With r2SCAN meta-GGA, we obtain for the rubidium strontium bismuth oxide RbSr2BiO5 (space group Immm, no. 71) a volume of 17.3 Å³/atom. Calculations on InGaAl2Sb4 (space group P222) (+1.12% shear strain between [010] and [100]) with PET-MAD-S 1.6 (machine-learned potential) yield a total energy per atom referenced to zero strain of 0.199 meV per atom and a tangential stress of 0.248 GPa.